HSE06+SOC run on Zn₂SeS (No. 115), hole-type charge carriers finished: Seebeck coefficient at 300 K (doping 1e+18 per cm³) = 475 μV/K, Seebeck coefficient at 300 K (doping 1e+19 per cm³) = 289 μV/K, Seebeck coefficient at 300 K (doping 1e+20 per cm³) = 143 μV/K, Seebeck coefficient at 300 K (doping 1e+21 per cm³) = 52 μV/K
HSE06+SOC run on HfS₂ (hafnium(IV) sulfide) (No. 166), hole-type charge carriers finished: Seebeck coefficient at 300 K (doping 1e+18 per cm³) = 603 μV/K, Seebeck coefficient at 300 K (doping 1e+19 per cm³) = 405 μV/K, Seebeck coefficient at 300 K (doping 1e+20 per cm³) = 207 μV/K, Seebeck coefficient at 300 K (doping 1e+21 per cm³) = 52 μV/K